Calculated properties

compound	space group	functional	450 nm reflectance [%]	550 nm reflectance [%]	633 nm reflectance [%]	650 nm reflectance [%]
In₃Ag₂Ba₃	C2/m, No. 12	DFT-r2SCAN	46	56	60	61
Ga₂NiZr	Cmcm, No. 63	DFT-r2SCAN	46	50	51	53